formula & system & theory & remark & bond dissociation energy (BDE) at 0 K [eV] \\
\hline
gas-phase SnCl$_3$ fragmenting into SnCl$_2$ and atomic chlorine & - & ωB97M-V//ωB97X-D3(BJ) & not checked against measurements & 1.85 \\
the gas-phase dissociation TaOI2 → TaI2 + O & - & PBE0-D3(BJ)//ωB97X-D3(BJ) & not checked against measurements; a ground state's spin is unsure & 7.95 \\
the gas-phase dissociation RuCpMe → RuMe + Cp & - & B2GP-PLYP-D3(BJ)//ωB97X-D3(BJ) & not checked against measurements & 4.18 \\
HfF$_3$ + NH$_3$ dissociation channel of the isolated HfF$_3$(NH$_3$) molecule & - & CCSD(T)//ωB97X-D3(BJ) & not checked against measurements & 0.89 \\
the gas-phase dissociation RuOCl4 → RuCl4 + O & - & CCSD(T)//ωB97X-D3(BJ) & not checked against measurements; some of this molecule's thresholds have a large triples correction; a ground state's spin is unsure & 3.49 \\
gas-phase dissociation SiH2(thf) → SiH(thf) + H & thf: tetrahydrofuran & r2SCAN-D4//ωB97X-D3(BJ) & not checked against measurements & 3.16 \\
the gas-phase dissociation YH3 → YH2 + H & - & B2GP-PLYP-D3(BJ)//ωB97X-D3(BJ) & not checked against measurements & 2.96 \\
the gas-phase dissociation Ir(EtCp)(C2H4) → Ir(EtCp) + C2H4 & - & r2SCAN-D4//ωB97X-D3(BJ) & not checked against measurements & 3.04 \\
the gas-phase dissociation SnEtCl2 → SnCl2 + C2H5 & - & ωB97M-V//ωB97X-D3(BJ) & not checked against measurements & 0.87 \\
gas-phase dissociation SnPhCl3 → SnPhCl2 + Cl & - & ωB97M-V//ωB97X-D3(BJ) & not checked against measurements & 3.76 \\
gas-phase dissociation SiMe(OMe)2 → SiMe(OMe) + OCH3 & - & B2GP-PLYP-D3(BJ)//ωB97X-D3(BJ) & not checked against measurements & 3.37 \\
gas-phase WF$_2$Cl$_4$ fragmenting into WFCl$_4$ and atomic fluorine & - & B2GP-PLYP-D3(BJ)//ωB97X-D3(BJ) & not checked against measurements & 4.01 \\
the gas-phase dissociation AlFBr → AlBr + F & - & CCSD(T)//ωB97X-D3(BJ) & not checked against measurements & 4.66 \\
gas-phase OsCl$_4$ fragmenting into OsCl$_3$ and atomic chlorine & - & r2SCAN-D4//ωB97X-D3(BJ) & not checked against measurements; a ground state's spin is unsure & 3.02 \\
the gas-phase dissociation Te(OH)2 → Te(OH) + OH & - & CCSD(T)//ωB97X-D3(BJ) & not checked against measurements & 2.90 \\
gas-phase dissociation dmap → (CH3)2NCH2CHO + CH3 & parent molecule: 1-dimethylamino-2-propoxyl radical & B2GP-PLYP-D3(BJ)//ωB97X-D3(BJ) & not checked against measurements & 0.26 \\